First-principles data

Crystal, Space group, Case, Theory, Remark, Result
TaVO5, #62, -, HSE06 hybrid DFT, -, computed VBM–CBM gap 3.54 eV
Cs2MnO4 (caesium manganate), #62, temperature: 300, Boltzmann equation in r2SCAN+U, -, mean fractional linewidth ⟨Γ/ω⟩ at T = 300 K from the r2SCAN+U phonon Boltzmann equation 38.1 %
YBi7Ti6O24, #1, -, r2SCAN meta-GGA, -, ρ 7.58 g/cm3; decomposition energy (negative if stable) 1 meV/atom; E_coh 5.53 eV atom⁻¹
La3ZnN2, #194, "wavelength: 633, thickness: 10", "r2SCAN, for the best-conducting or the mean polarisation", above a zero of ε1 at 1.06 eV that is too damped to count, lowest plasmon energy for the most conductive or the average polarisation 11.65 eV
Sc2In8O11, #87, -, r2SCAN meta-GGA, -, shear modulus of elasticity 29 GPa; elastic modulus (E) 80 GPa
LiFe2CrV2O8, P43212, -, r2SCAN+U, -, formation energy per atom -2.22 eV atom⁻¹
Ag2ZnIn7 (211), #139, -, r2SCAN meta-GGA, -, work function Φ 4.03 eV
Bi2ZrTiO7, #76, -, r2SCANh, -, magnetic moment 0.00 μB per atom
VBO4, P3121, -, r2SCAN meta-GGA, -, formation energy per atom -2.50 eV atom⁻¹
CdGe4As2, #141, -, r2SCAN meta-GGA, -, shear modulus of elasticity 34 GPa; elastic modulus (E) 86 GPa
CuSbTe2, Pnma, -, HSE06 hybrid DFT, -, computed E_g^dir 1.04 eV
MgGaF3, #160, -, DD-r2SCANH with spin-orbit coupling, -, computed VBM–CBM gap 6.13 eV